Calculated properties

crystal  case  functional  remark  ¹⁷O quadrupolar coupling constant C_Q [MHz]
low-density amorphous InGaZnO4 (5.24 g/cm³)  O atom (bonded to 1 In, 1 Ga and 1 Zn at 1.87 to 2.24 Å), sample 5, generated by quenching, no defect introduced  LAK on r²SCAN geometries  such values missed their lab check; a learned potential made the glass  4.39